{"compound": "F-substituted monolayer MoS2 (1.4 F per nm² on S sites)", "system": "recoil ejection of MoF from the surface, kick along the outward normal to the group MoF as a whole with ligands that it shared with its neighbours, which has 5 Mo-S and 2 F-Mo bonds to the surface and whose Mo lies 1.58 Å below the highest atom, 1.40 nm² cell at 0 K", "method": "DFT (r2SCAN)", "mean Mo-S bond length between it and the substrate before the kick [Å]": 2.40, "mean F-Mo bond length between it and the substrate before the kick [Å]": 2.38, "pre-kick Mo-F bond length in the group [Å]": 2.16, "summed Bader atomic charges of the moiety before the momentum kick [e]": 0.52, "QTAIM charge of the kicked Mo atom prior to the kick [e]": 1.21, "mean partial charge from Bader analysis on the molybdenum attached to it before momentum transfer [e]": 1.18}